Simulation summary

crystal & system & theory & remark & Morse-estimated fundamental ν$_{01}$ [cm^-1] \\
\hline
OH-terminated α-cristobalite SiO$_{2}$(101) with 4.9 single Si-OH groups per nm² & band of the O-H stretch of weakly hydrogen-bonded OH bonded to Si (the lower in wavenumber of 2 such; 3 modes per cell) at the reacting site before the step O-H* + Si(nPr)(OMe)3 → O-Si(OMe)3* + C3H8, 1.6 nm² surface cell & r2SCAN+rVV10 & such values missed their lab check in r2SCAN+rVV10; rough for a hydrogen-bonded group & 3499 \\
β-Si3N4(0001) with 6.0 NH2 and 6.0 NH per nm² & band of the free N-H stretch of weakly hydrogen-bonded NH2 bonded to Si (one mode per cell) at the reacting site before the step N-HfCl2(NH2)* + NH3 → N-HfCl(NH2)2* + HCl (earlier: HfCl4 binds at N-H and loses Cl as HCl, then NH3 replaces the grafted group's Cl with NH2, releasing HCl), 1.5 nm² cell & r2SCAN+rVV10 & such values missed their lab check in r2SCAN+rVV10; rough for a hydrogen-bonded group & 3390 \\
amorphous InGaZnO4 with 6.9 OH per nm² & band of the O-H stretch of hydrogen-bonded OH bonded to Al and In (one mode per cell) at the reacting site before the step O-H* + O-AlCl2* → (O)2AlCl* + HCl (earlier: AlCl3 monomer binds at O-H and loses Cl as HCl), 1.2 nm² cell & r2SCAN+rVV10 & such values missed their lab check in r2SCAN+rVV10; one small patch, and a learned potential made the glass; other bonds also changed, which the equation doesn't show; rough for a hydrogen-bonded group & 2748 \\